Simulation summary

TaNb5C6 (P-3m1), Si_C defect (site 3 of 3), substitution level 1/24 | hybrid DFT (HSE06) | density of electronic states g(E) within roughly 0.4 eV on either side of the Fermi level 0.284 states/eV per atom
Nb14FePt (P4/mmm) | hybrid DFT (HSE06) | density of electronic states g(E) within roughly 0.4 eV on either side of the Fermi level 0.674 states/eV per atom
Ca2Au4Ga3Sn (P-4m2), neutral V_Au defect (site 2 of 3), 30-atom supercell | DFT (r2SCAN) | density of electronic states g(E) within roughly 0.4 eV on either side of the Fermi level 0.398 states/eV per atom
Rh3CuAl2 (P4/mmm) | vdW-DF-cx | density of electronic states g(E) within roughly 0.4 eV on either side of the Fermi level 0.592 states/eV per atom
La3Al2O7 (I4/mmm), Sr_La defect (9-fold site), substitution level 1/12 | DFT-PBEsol (remark: doubtful) | density of electronic states g(E) within roughly 0.4 eV on either side of the Fermi level 0.179 states/eV per atom
YPb3 (Pm-3m) | LDA (VWN) (remark: doubtful) | density of electronic states g(E) within roughly 0.4 eV on either side of the Fermi level 0.532 states/eV per atom
Ti4P3 (I-43d) | v2-sregTM | density of electronic states g(E) within roughly 0.4 eV on either side of the Fermi level 0.689 states/eV per atom
Y5Sn3 (P63/mcm), Sb substituting for Sn, 1 in 12 | HSE12s | density of electronic states g(E) within roughly 0.4 eV on either side of the Fermi level 0.519 states/eV per atom